Calculated properties

Rb2PO3F in Pnma
functional: r²SCAN
E_above_hull: 0.0 meV atom⁻¹
crystal binding energy relative to isolated atoms: 4.64 eV per atom
crystallographic density D_x: 3.52 g/cm3